According to PBEsol, Ge2Si (Imm2) (under 4 GPa) has a calculated bandgap of 0.36 eV.

According to PBE+D3(BJ), MoReSe4 (P-6m2) has a formation energy of -0.38 eV per atom.